formula, symmetry, case, functional, remark, result
amorphous Si3N4 surface with 4.3 NH2 nm⁻² and 4.3 NH nm⁻², -, "pivalic acid adsorbed, 1.16 nm² cell, gas at 10 Pa", transition-state theory on ωB97M-V//r²SCAN+rVV10, not checked against measurements; one patch of a glass that a learned potential made; the slab has a lower form, "log10 of the equilibrium fractional coverage by the intact molecule, ignoring reactions (250 °C) -4.3"
H interstitial near the amorphous HfO2/monolayer WSe2 interface, -, "0.3 Å into the monolayer WSe2 from interface 1, bonded to 1 O at charge +1, bonded to 1 Hf at charge -1", r²SCAN+rVV10, one site in one model; its depth differs with its charge; the same calculation in HSE06 missed its lab check, transition level above valence band of monolayer WSe2 (+1/-1) 1.02 eV
ZnEt2 adsorbed on bare rutile TiO2(110), -, "coverage 0.87 per nm², intact", rev-vdW-DF2//r²SCAN+rVV10, "not checked against measurements; depends on the slab's thickness; at best metastable, as a reacted form is lower in r2SCAN+rVV10", adsorption energy (negative if bound) -0.76 eV
"freestanding HfO2 membrane with (-111) faces and 5 cation layers, derived from the monoclinic P21/c polymorph", -, bare, r²SCAN+rVV10, not checked against measurements, "mean cation Bader charge in cation layer 1 (counted from the surface, mean of both faces) 2.62 e; mean cation Bader charge in cation layer 2 (counted from the surface, mean of both faces) 2.66 e; mean cation Bader charge in cation layer 3 (counted from the surface, mean of both faces) 2.66 e"
low-density a-InGaZnO4 (ρ = 4.75 g/cm³), -, "O atom (bonded to 2 In and 1 Zn; 2.66 Å from the defect) at an O vacancy holding one H (charge -1; as H on metal; the missing O was bonded to 3 In; nearest metals In at 2.0 Å, In at 2.2 Å, In at 2.3 Å, Ga at 3.2 Å and Zn at 3.6 Å)", r2SCAN meta-GGA, "such values missed their lab check; a learned potential made the glass; it may ionize in a larger cell; metals trap two of the electrons, and in HSE06 such forms are almost never as stable as charge +1", quadrupole coupling C_Q of ¹⁷O 4.41 MHz; field-gradient asymmetry η 0.21
isolated neutral Pd–Pt atom pair, -, "lowest electronic state found, relative to the separate atoms", scalar-relativistic LDA, "not checked against measurements; lacks spin-orbit coupling, which matters here", interaction energy (1.8 Å apart) 2.107 eV; interaction energy (2 Å apart) -2.035 eV; interaction energy (2.2 Å apart) -3.252 eV
"gallium zinc oxide (amorphous, 1 Ga per 5 Zn)", -, "Ga atom (bonded to 5 O; to 4 O without the defect; 3.64 Å from the defect) at an O vacancy holding one H (charge -1; as H on metal; the missing O was bonded to 2 Ga and 1 Zn; nearest metals Ga at 1.7 Å, Zn at 1.8 Å, Ga at 2.5 Å, Zn at 3.1 Å and Zn at 3.3 Å)", r2SCAN meta-GGA, "not checked against measurements; a learned potential made the glass; metals trap two of the electrons, and in HSE06 such forms are almost never as stable as charge +1; without the cell's charged background, about 0.2 eV higher per unit of positive charge; with the core hole its sign may differ", initial-state Ga 1s binding-energy shift (relative to its element's mean in the defect-free film) -0.08 eV; initial-state Ga 1s binding-energy shift (relative to the same atom without the defect) -0.32 eV
water interstitial (H2O or 2 OH) in amorphous In-Ga-Zn oxide of atomic ratio In:Ga:Zn = 1:1:2, -, "at a site beside a void where it rests at charge 0 as two hydroxyls, with O bonded to Ga at 1.85 Å, Zn at 2.07 Å, and O bonded to Zn at 2.03 Å, In at 2.19 Å, Zn at 2.44 Å", HISS, "a learned potential made the glass; not checked against measurements, and a related check on crystals missed; one site in one model", energy as two hydroxyls less that as the whole molecule -0.47 eV
ZrTi2O, #65, "r2SCAN structure, axes c < a < b", GGA-PBEsol, -, mean Fermi velocity 3.58 ×10⁵ m/s
wurtzite Al0.75Sc0.25N with Mg on 8.33% of the cation sites and Ti on 8.33% of the cation sites, -, "stress-free, one quasi-random Al28Sc12Ti4Mg4N48 cell", HSE06 hybrid DFT, -, longitudinal sound speed along c at open circuit 8.65 km/s
homogeneous gas reaction in which BCl3 and Si2H6 swap ligands to yield BHCl2 and SiH3SiH2Cl, -, -, ωB97X-D3(BJ), -, B-H distance (new bond in the first product) 1.19 Å; B-H Mayer bond order (new bond in the first product) 0.98; Hirshfeld charge on the B in the first product 0.16 e; Si-Cl distance (new bond in the second product) 2.06 Å; Si-Cl Mayer bond order (new bond in the second product) 1.11; Hirshfeld charge on the Si at the reaction site in the second product 0.25 e
quartz (SiO2), #154, "Sc_Si defect, net spin 2 μB at charge +1 and 1 μB at charge 0, in a metastable form at charge +1", DD-r²SCAN, the same atoms are lower as another defect, transition level above valence band (+1/0) 2.07 eV; transition level below conduction band (+1/0) 8.51 eV
"2nd Si-N scission intermediate (Si nitride model cluster: Si(NH2)3-N(SiH3)2, etchant: H3PO4, solvent: water)", -, "3 further explicit waters, etchant at 1 mol/L, associative path; at this point: adduct", B3LYP-D4/C-PCM, -, Si-N distance (bond to the leaving group) 1.748 Å; Si-O distance (new bond) 1.664 Å; angle between the new bond and the bond to the leaving group 111 degrees
the coincidence interface of Si-terminated CoSi2(111) with N-terminated WC-type TaN(0001), -, "matched at 7:12 surface cells, rotated by 10.9°, TaN strained by -2.2% and -2.2%", GGA-PBEsol, the same calculation in r2SCAN missed its lab check; an idealized interface; a lower structure may exist; the clean interface may be only metastable; the parted face is only metastable, work of adhesion 3.25 J/m²; work of separation (each face keeping its interfacial atoms) 3.25 J/m²
reaction RuO(EtCp)* → Ru(EtCp)* + O* on Ru(10-15), -, -, harmonic transition-state theory on optB88-vdW//rev-vdW-DF2, the same calculation in rev-vdW-DF2 missed its lab check on barriers, "log10 of the forward rate constant in s⁻¹ (200 °C) 9.3; log10 of the forward rate constant in s⁻¹ (300 °C) 10.0; log10 of the forward rate constant in s⁻¹ (400 °C) 10.5; log10 of the backward rate constant in s⁻¹ (300 °C, per site at unit coverages) 2.7"
gas-phase reaction AlH2(nPr) → AlH3 + propene, -, -, CCSD(T)//PBE0-D3(BJ), the same calculation in ωB97M-V missed its lab check, activation enthalpy at 298 K (one step) 109.3 kJ/mol
"freestanding ZrO2 membrane with (011) faces and 8 cation layers, derived from the monoclinic P21/c polymorph", -, "at -1.5% biaxial strain, bare", PBEsol on r²SCAN+rVV10 geometries, not checked against measurements, "surface energy (mean of both faces, relative to the equally strained crystal) 1.51 J/m²; energy relative to the bulk monoclinic (P21/c) phase without strain 444.8 meV per cation; energy of the equally strained crystal that it was cut from relative to the bulk monoclinic (P21/c) phase without strain 11.7 meV per cation; magnitude of the difference between its faces' vacuum levels 0.00 eV"
NiCp2 adsorbed on Ni/Si-terminated NiSi(111) precovered with 1.3 (Cp) per nm², -, 1.54 nm² cell, rev-vdW-DF2, -, net Bader charge on the adsorbate -1.07 e; work function change on adsorption -0.04 eV; highest harmonic wavenumber of the adsorbate 3156 cm-1
surface reaction CH3N(CH2)CH3_ads → CH3N(CH)CH3_ads + H_ads on single-crystal Ir(111), -, -, RPBE//rev-vdW-DF2, not checked against measurements, reaction energy (each species adsorbed separately) -0.19 eV
amorphous Al3O3N, -, one Ar atom, PBE0-D3(BJ) on r²SCAN+rVV10 geometries, "not checked against measurements; a learned potential made the glass; in some cells one of the path's saddles is unconfirmed, so the barrier may be too low, or a lower path may be missing", "barrier to permeation (highest point of the easiest path through the glass, relative to the free gas, median over 5 cells) 5.45 eV; barrier to diffusion (highest point of the easiest path through the glass, relative to the lowest site, median over 5 cells) 3.39 eV"
scandium replacing aluminum paired with a vacancy of nitrogen at the 180-degree domain wall on (21-30) in wurtzite AlN, -, "an IDB* with a kink every 2½ cells, whose step moves those kinks, charge +1, defect at (0.333, 0.667, 0) and (0.667, 0.333, 0) of the non-polar parent's cell, one defect per 82 Å² of wall", r²SCAN+rVV10, "not checked against measurements; uncorrected for its images' field, which can attract the wall", barrier for the wall to step through the defect (easier direction) 0.202 eV; barrier for the wall to step through the defect (harder direction) 0.205 eV; highest overall climb for the wall to pass the defect (easier direction) 1.418 eV; highest overall climb for the wall to pass the defect (harder direction) 1.427 eV
interstitial O in amorphous In-Ga-Zn oxide (In:Ga:Zn = 1:1:4), -, "at a site where it rests at charge 0 as a peroxide ion, with O bonded to Zn at 1.94 Å, Zn at 2.02 Å, Zn at 2.26 Å, and O bonded to In at 2.11 Å, In at 2.19 Å", HISS, "a learned potential made the glass; not checked against measurements, and a related check on crystals missed; one site in one model", transition level below conduction band (0/-2) 1.07 eV; transition level above valence band (0/-2) 2.17 eV
clean Cu(111), -, "reaction HfCp(NMe2)3 → C11H22HfN3* + H* (by C-H scission; HfCp(NMe2)3 = (cyclopentadienyl)tris(dimethylamido)hafnium) at a full inhibitor layer of butylamine (bound by BuNH2 → C4H10N* + ½ H2; 6.1 per nm²), 1.48 nm² cell", rev-vdW-DF2//r²SCAN+rVV10, "not checked against measurements; a surface atom is drawn up, over an unknown barrier; from a constrained structure, not a true saddle", "transition-state energy (relative to the separated reactants) 3.88 eV; activation barrier (from the adsorbed state) 4.31 eV; shift of the transition-state energy by the inhibitor (inhibited less uninhibited surface, each at its best site) 4.23 eV"
layered hexagonal (held flat) AlN with compensating vacancies on 2.08% of the cation sites and compensating vacancies on 2.08% of the N sites, -, "stress-free, Al47N47 cell", HSE06 on r²SCAN+rVV10 geometries, not checked against measurements, energy relative to the wurtzite phase 165.2 meV per formula unit
single missing O atom in a stack of amorphous Al2O3 between two TiN(001) electrodes with 5.2 further O atoms per nm², -, "7.7 Å from the electrode's outer plane at interface 2, in the amorphous Al2O3, at a site bonded to 4 Al, 8.6×10¹³ per cm²", HSE06 hybrid DFT, one site in one model; only metastable here; includes a wider rearrangement of the stack; a lone defect's would differ; not checked against measurements, formation energy at the electrode's Fermi level (against O2 molecules) 4.23 eV; scavenging energy to move this site's O into the electrode (negative if favourable) (between the electrode's inner atoms) 5.97 eV; scavenging energy to move this site's O into the electrode (negative if favourable) (in a vacancy of N that the electrode already has) -0.23 eV
"I4/mmm Al4Ca(100) with a flat, clean surface", -, primitive surface cell, r2SCAN meta-GGA, not checked against measurements, fraction of electrons reflected into another band 0.04
reaction MoO(acac)2(OH)* → MoO(acac)2* + OH* on Mo(110), -, acac: acetylacetonate, harmonic transition-state theory on r²SCAN+rVV10//rev-vdW-DF2, the same calculation in rev-vdW-DF2 missed its lab check on barriers, "log10 of the forward rate constant in s⁻¹ (200 °C) 4.4; log10 of the forward rate constant in s⁻¹ (300 °C) 6.0; log10 of the forward rate constant in s⁻¹ (400 °C) 7.1; log10 of the backward rate constant in s⁻¹ (300 °C, per site at unit coverages) 0.5"
gas-phase dissociative ionization e⁻ + GeMe(OMe) → GeMe⁺ + OCH3 + 2 e⁻, -, -, PBE0-D3(BJ)//ωB97X-D3(BJ), not checked against measurements, thermochemical threshold energy at 0 K 10.70 eV
rutile TiO2 supercell (16 formula units) with 1 Sc and 1 Ta substituting for Ti atoms, -, "lowest arrangement found, stress-free, space group Fmm2, the ideal rutile cell's axes a ≤ b", DFT-LDA, the same calculation in r2SCAN+rVV10 missed its lab check; functionals disagree on how polar it is; undoped rutile TiO2 comes out much too soft, soft-mode frequency along a 45 cm-1; soft-mode frequency along b 45 cm-1; soft-mode frequency along c 38 cm-1; soft-mode share of the ionic permittivity along a 0.31; soft-mode share of the ionic permittivity along b 0.31; soft-mode share of the ionic permittivity along c 0.77
gas-phase dissociative electron attachment e⁻ + AlMe2(NMe2) → AlMe2⁻ + NMe2, -, -, ωB97M-V//ωB97X-D3(BJ), not checked against measurements, thermochemical threshold energy at 0 K 3.22 eV
an isolated pair of neutral In and Hg atoms, -, "lowest electronic state found, the interaction energy over the bare nuclei's repulsion", scalar-relativistic r²SCAN, not checked against measurements, screening function (2.6 Å apart) -6.92e-06; screening function (2.8 Å apart) -1.49e-05
clean Co(0001), -, "aniline adsorbed, 0.84 nm² cell, gas at 10 Pa", transition-state theory on r²SCAN+rVV10, -, "log10 of the equilibrium fractional coverage by the intact molecule, ignoring reactions (250 °C) 0.0"